Q: What does r2SCAN+rVV10 give for LiTl3Pu2S6 (space group C2/m)?
A: The magnetization M is 0.00 μ_B/atom.

Q: What does r2SCAN give for Cs4PbU3O12 (space group Im-3m)?
A: The calculated lowest direct bandgap is 2.20 eV and the calculated SOC-corrected band gap is 1.70 eV.

Q: What does r2SCAN give for LiTlIrF6 (space group C2/c)?
A: The splitting between the top valence band and the next same-spin band is 0.01 eV.

Q: What does r2SCAN give for Sc3AuAl3Ge2 (space group P-62m)?
A: The electron occupation of the 4s subshell per germanium atom is 1.3, the centroid of the occupied Ge 4s PDOS (E_F = 0) is -9.60 eV, the electron occupation of the 4p subshell per germanium atom is 3.2 and the centroid of the occupied Ge 4p PDOS (E_F = 0) is -3.60 eV.